Simulation summary

ωB97X-D3(BJ) predicts that the transition state for the gas-phase protolysis reaction GaHF2 + H2 → GaH2F + HF (singlet path) has a bond-forming H···F distance of 1.18 Å and a MBO(H···F) for the bond being formed of 0.40.